DFT results

Ga$_{2}$O$_{3}$ (amorphous), Ga atom (bonded to 4 O; to 5 O without the defect; 2.03 Å from the defect) at an O vacancy (charge +2; the missing O was bonded to 3 Ga; nearest metals Ga at 1.9 Å, Ga at 1.9 Å, Ga at 2.0 Å, Ga at 3.1 Å and Ga at 3.2 Å) by HSE06 on r2SCAN geometries (remark: such values missed their lab check; a learned potential made the glass) → nuclear quadrupole coupling constant C_Q of ⁷¹Ga 17.2 MHz
MgZnSe2 (P-4m2), Hf on Mg's site, an ordered alloy, with the pure elements as reservoirs by HSE06 (remark: a hybrid suits this metal reservoir poorly; not checked against measurements) → defect formation enthalpy with the Fermi energy at midgap 0.99 eV, favored charge state for the Fermi level at the gap center 2 e, defect formation energy at the valence band maximum (q = +2) -1.95 eV, defect formation energy at the valence band maximum (q = +1) -0.01 eV, defect formation energy at the valence band maximum (q = 0) 2.83 eV
Ga_Hf near the a-HfO$_{2}$/a-InGaZn$_{4}$O$_{7}$ interface, 6.0 Å into the amorphous HfO2 from interface 2, at a site bonded to 6 O, Fermi level at the VBM of amorphous InGaZn4O7, against α-Ga and hcp Hf by HISS (remark: one site in one model; a hybrid's energy for a metal is a doubtful reference; not checked against measurements) → formation energy, charge state +2 4.28 eV, formation energy, charge state +1 4.74 eV, formation energy, charge state -1 9.26 eV
β-Si$_{3}$N$_{4}$, H$_{i}$-V$_{Si}$, net magnetization 0 μB (q = +1), 1 μB (q = 0), metastable geometry for q = 0 by HSE06 (remark: the same atoms are lower as another defect) → (+1/0) thermodynamic transition level above the valence band edge 1.66 eV, donor ionization energy (+1/0) 4.10 eV
interstitial H near the Si(001)/HfO$_{2}$ interface, 0.8 Å into the amorphous HfO2 from interface 2, the lower (001) face of Si against HfO2, bonded to 1 O at charge +1, bonded to 2 Hf at charge -1 by r2SCAN (remark: one site in one model; its rebonding leaves an atom further out short of a bond; its depth differs with its charge; the same calculation in HSE06 missed its lab check) → effective correlation energy U_eff at charge state 0 -2.12 eV
clean (110) face of InAs, reaction AsH2C(CH3)3(g) → AsHC(CH3)3* + H* (dissociative adsorption; AsHC(CH3)3 goes to the In atom and H to the As atom) at two bonded surface atoms (bare In and bare As), surface cell area 1.57 nm² by ωB97M-V//r2SCAN+rVV10 (remark: not checked against measurements) → E$_{ads}$ before reaction (negative = bound) -1.00 eV, reaction energy from separated reactants to product -0.87 eV
hydroxylated hexagonal La$_{2}$O$_{3}$(0001) (10.0 OH/nm²), C atom (in C6H19N3OTa; bonded to 3 H and N; one of 6 alike) of the adsorbed product of the step O-Ta(NMe2)4* + H2O → O-Ta(NMe2)3(OH)* + HNMe2 (earlier: Ta(NMe2)5 binds at O-H and loses NMe2 as HNMe2), coverage = 0.83/nm2 by PBEsol ΔSCF on r2SCAN+rVV10 geometries (remark: its lab check passed, but had no case like this; one of several forms of this termination; the surface is metastable, as it has a lower form; the product may have lower forms; a little less sure, as it converged slowly) → BE(C 1s) relative to E$_{vac}$ of the surface prior to adsorption (single-line experimental calibration) 289.17 eV
4H-SiC, Mg$_{Si}$-F$_{C}$, 4H polytype, charge 0, spin 1/2, on the hexagonal site of C and the quasi-cubic site of Si, about C1 symmetry, nucleus: F with 2 Si at 1.80 to 2.03 Å and 1 Mg at 2.06 Å, part of the defect, 2.62 Å from the atom with the most spin by DD-PBE0 on HSE06 geometries (remark: this charge is never the stable one) → a$_{iso}$(¹⁹F) 1294 MHz, ¹⁹F axial hyperfine parameter (A∥ − a$_{iso}$)/2 60.8 MHz, spin-up minus spin-down electron count in the atom's Voronoi cell 0.110 electrons
reaction Ru(tmm)* → Ru(CH2C(CH)CH2)* + H* on Al/Ru-terminated RuAl(110), tmm: trimethylenemethane by RPBE//rev-vdW-DF2 → E$_{a}$ from the adsorbed reactant 0.32 eV
As on Ga's site with added H near the interface of Al2O3 on cation-terminated In0.5Ga0.5As(001), 3.1 Å inside In$_{0.5}$Ga$_{0.5}$As from interface 1, the cation-terminated top In$_{0.5}$Ga$_{0.5}$As (001) surface capped by Al$_{2}$O$_{3}$ by HISS (remark: one site in one model; the defect moves or rebonds away from this site; its depth differs with its charge; not checked against measurements) → binding energy of H relative to a free H atom (positive if bound), charge state 0 before and after binding 1.59 eV
intermetallic Mo$_{3}$Al (#223), Cr$_{3}$Si prototype, [111] tensile loading, all other stresses zero by PBEsol (remark: not checked against measurements) → nominal tensile strain at the stress maximum 21.3 %
reactant complex of the gas-phase abstraction Sc(Me-amd)3 + H → Sc(CH3NC(CH2)NCH3)(Me-amd)2 + H2, doublet; Me-amd: N,N'-dimethylacetamidinate by ωB97X-D3(BJ) → carbon–hydrogen distance for the bond that the reaction cleaves 1.10 angstrom, Mayer bond order (MBO) of the C–H bond cleaved during the reaction 0.94, hydrogen–hydrogen distance for the bond formed by the reaction 2.93 angstrom, bond order (Mayer) of the H-H bond created by the reaction 0.00